| compound | space group | case | method | remark | result | measured |
|---|---|---|---|---|---|---|
| monoclinic NbTaAl2O8 | No. 8 | neutral Al-site vacancy (V_Al) (site 1 of 2), 36-atom host supercell | MS0 | - | total spin magnetic moment of the cell 3 μ_B; largest on-site spin moment 0.684 μ_B | - |
| (100) tetragonal CdCu2SiS4 surface | No. 121 | 8.1 Å thin film | HSE06 | - | average nearest-neighbour interatomic distance 2.178 Å; separation of the film's two opposite outermost atomic planes 8.294 Å; minimum nearest-neighbour distance 2.079 Å | - |
| BaOs4Sb12 | Im-3 | - | r²SCAN | - | density of states N(E) averaged over approximately EF ± 0.4 eV 0.724 states/eV per atom | - |
| La3Zn2Al | P4/mmm | (110) surface, 5.2 Å film | HISS+SOC | doubtful | density of states N(E) averaged over approximately EF ± 0.2 eV 0.597 states/eV per atom | - |
| tetragonal Co2BaN2 | No. 140 | - | HSE06 | - | density of states N(E) averaged over approximately EF ± 0.2 eV 0.129 states/eV per atom | - |
| cubic FeLaBa2O6 | No. 225 | neutral O self-interstitial (O_i), 30-site supercell, all Δμ = 0 relative to the elemental phases | vdW-DF-cx | not the ground state; doubtful: it includes the strain energy of another functional's geometry | defect formation energy 0.5 eV | - |
| RhIrW2 | - | (110)-cut slab, about 8 Å thick, with cobalt in place of the outermost rhodium | HSE06 | - | density of states N(E) averaged over approximately EF ± 0.2 eV 0.495 states/eV per atom; near-EF spin polarization -1.63 % | - |
| chalcopyrite MgSiP2 | - | Re substituting for Mg (Re_Mg), substitution level 1/16 | AM05 | doubtful: it includes the strain energy of another functional's geometry | substitutional energy 3.5 eV | - |
| rock-salt LaTe | - | - | GGA-PBEsol | - | Poisson's ratio (Hill) 0.335; longitudinal wave speed cL in a polycrystal 3.740 km/s; speed of sound (shear waves, polycrystal) 1.863 km/s; Debye temperature derived from elastic moduli 194.1 K | Debye temperature 175 K (NaCl type, calorimetric, from specific heat at helium temperatures) |
| (111) L12 Pt3Zr surface | No. 221 | 9.2 Å thin film | GGA-PBEsol | doubtful | density of states N(E) averaged over approximately EF ± 0.2 eV 0.484 states/eV per atom | - |
| Cu3Au-type SnPt3 | - | Au substituting for Sn (Au_Sn), substitution level 1/8 | r2SCAN+SOC | - | density of states N(E) averaged over approximately EF ± 0.4 eV 0.459 states/eV per atom | - |
| monoclinic Zr2Ti4C5 | No. 12 | - | HSE06 | - | density of states N(E) averaged over approximately EF ± 0.4 eV 0.379 states/eV per atom | - |
| Hf2ZnIn | P4/mmm | - | LDA | without LO-TO splitting | highest Γ-point phonon frequency 197 cm^-1 | - |
| monoclinic AlGa2P3 | No. 9 | neutral Al-site vacancy (V_Al), 48-atom host supercell | LDA | doubtful: the moment doesn't fit the electron count, so bands are partly filled on this k-mesh | total spin magnetic moment of the cell 1.26 μ_B; largest on-site spin moment 0.156 μ_B | - |
| (001) orthorhombic PdYMg surface | No. 62 | 12.8 Å thin film | HSE06 | - | density of states N(E) averaged over approximately EF ± 0.2 eV 0.631 states/eV per atom | - |
| (100) tetragonal Ir2LaMg4 surface | No. 136 | 4.2 Å thin film | vdW-DF-C09 | - | density of states N(E) averaged over approximately EF ± 0.2 eV 0.625 states/eV per atom | - |
| monoclinic YLaNa2Te2S2 | No. 10 | - | GGA-PBEsol | - | Debye temperature derived from elastic moduli 239.8 K | - |
| (010) orthorhombic NiRhNb surface | No. 38 | 7.2 Å thin film | r2SCAN+rVV10 | - | density of states N(E) averaged over approximately EF ± 0.2 eV 0.920 states/eV per atom | - |
| (311) L12 Pt3Mn surface | - | 4.7 Å thin film | SevenNet-0 (machine-learned potential) | - | surface energy 1.7 J/m^2 | - |
| (010) monoclinic PdIrSi2 surface | No. 11 | 10.5 Å thin film | r²SCAN | - | surface energy 1.9 J/m^2 | - |
| Ba4SbTe2Cl | I4/mmm | (100) surface, 3.4 Å film | HSE06 | - | calculated band gap Eg 1.4 eV | - |
| trigonal TiSn2Te6 | No. 162 | - | rev-vdW-DF2 | - | E_form -0.3 eV atom⁻¹ | - |
| monoclinic Sb6S4Se2Te3 | No. 8 | freestanding sheet, 2-layer slab | HSE12s | - | electron effective mass 0.14 m_e | - |
| tetragonal Pd5NiTi2 | No. 139 | - | MACE-MPA-0 (machine-learned potential) | - | G_VRH 96.41 GPa; E_VRH 247.5 GPa; maximum zone-centre phonon frequency ω_max of the modelled cell 250.5 cm^-1; formation energy referenced to the Pm-3m phases of TiPd3 and TiNi3 28.48 meV/atom; Poisson's ratio (Hill) 0.284; longitudinal wave speed cL in a polycrystal 5.728 km/s | - |